First-principles data

With hybrid DFT (HSE06), we obtain for Li2SrGeO4 (space group Ama2) a magnetization M of 0.00 Bohr magnetons per atom.
Calculations on GaSe (space group C2/m) with DD-r2SCANH with spin-orbit coupling yield an Eg^dir − Eg (DD-r2SCANH) of 0.01 eV.